Computed values

With PET-MAD-S 1.6 (machine-learned potential), we obtain for FrGaTe2 (francium gallium telluride) in P63/mmc a B0 of 32 GPa.
Calculations on CaNiAg4 in P-6m2 with DFT-PBEsol yield a B0 of 93 GPa.
With WC, we obtain for intermetallic Cu3Ag in P-6m2 a B0 of 147 GPa.
Calculations on intermetallic CuIn2SnBi in P3m1 with DFT-PBEsol yield a B0 of 55 GPa.
With MACE-MPA-0+D3(BJ) (machine-learned potential), we obtain for BaRhO6I in P312 a B0 of 82 GPa.
With DFT-PBEsol, we obtain for divanadium carbide in P-31m a B0 of 266 GPa.
With MACE-MPA-0 (machine-learned potential), we obtain for intermetallic Zr4Cd in I4/mmm a B0 of 85 GPa.
Calculations on intermetallic NbVAl6 in P4/mmm with DFT-HSE06 yield a B0 of 134 GPa.
With DFT-PBEsol, we obtain for BaAgGe3 (barium silver germanide) in I4mm a B0 of 66 GPa.
With SevenNet-l3i5 (machine-learned potential), we obtain for Sn4Pb2SiC in I-4 a B0 of 42 GPa.
With PET-OMat-S (machine-learned potential), we obtain for CdHg2Zn2Se5 in I-4m2 a B0 of 47 GPa.
With PET-OMat-S (machine-learned potential), we obtain for ScCuOSe in P4/nmm a B0 of 87 GPa.
With PET-OMat-S (machine-learned potential), we obtain for Ta3NbN2 in P3m1 a B0 of 245 GPa.
With rVV10, we obtain for Si3GeS4 in Cm a B0 of 32 GPa.
Calculations on MgCu2SnTe4 (magnesium copper tin telluride) in I-4 with PET-MAD-S 1.6 (machine-learned potential) yield a B0 of 45 GPa.
Calculations on intermetallic Mn5Pt in Cmmm with DFT-PBEsol (remark: doubtful) yield a B0 of 184 GPa.